Task: estimate the r2SCAN+SOC result for the In_Al⁰ defect (site 2 of 2) in Al3 In1 Sb4 (I-42m, tetragonal) (32-atom cell, from the pure elements) (remark: doubtful: it includes the strain energy of another functional's geometry).
Answer: formation energy E_f 0.15 eV

Task: estimate the HSE06 result for the Va_Sb⁰ defect (site 3 of 7) in Ga4 In3 Sb7 (P1, triclinic) (28-atom cell, from the pure elements) (remark: doubtful: it includes the strain energy of another functional's geometry).
Answer: formation energy E_f 2.62 eV